Calculated properties

At the ωB97M-V/SMD//B3LYP-D4 level, TS2 for cleavage of the Ga–N bond of the GaN model cluster GaCl2(H2O)-NHGa(OH)2(H2O) by HCl in water (3 further explicit waters, etchant at 1 mol/L, its parts already together, a path on which the metal first binds the new group; at this point: Ga-N breaks) shows a Ga-N Wiberg bond order (bond to the leaving group) of 0.07, an intrinsic atomic orbital charge on the central Ga of 0.90 e and an intrinsic atomic orbital charge on the leaving N of -1.00 e.